Crystal & Case & Theory & Remark & Formation energy at the energetically preferred site for a hydroxyl beside a pair of trapped electrons, net charge -1 [eV] \\
\hline
H interstitial defect in a low-density amorphous InGaZnO4 network (5.53 g cm⁻³) & 168-atom model no. 3, EF = E_CBM, chemical potential from ½H2 & HISS & a learned potential made the glass; not checked against measurements; includes a lasting rearrangement of the glass & -0.18 \\